DFT results

r²SCAN+rVV10 gives the reaction Hf-O + HBr → Hf-Br + H-O of one molecule with one Hf-O bond in HfAl2O5 (amorphous) (at one 2.11 Å bond picked for a low transition state, with the attacked Hf bonded to 7 O, and the leaving O to 3 Hf and 1 Al at angles of 93°, 105° and 150° to the bond, in the product) (remark: a learned potential made the glass; other bonds change too; the molecule falls apart with no barrier; the attacked bond doesn't fully break) a partial charge of the attacked hafnium from Bader analysis of 2.60 e, a Bader charge q(O) of the leaving atom of -1.34 e, a partial charge (Bader) on the molecule's Br of -0.61 e and a Bader charge of the transferred hydrogen of 0.60 e.